DFT results

rhombohedral W<sub>7</sub>Cr<sub>6</sub> intermetallic (R-3m)
functional: PBEsol
B<sub>0</sub>: 303 GPa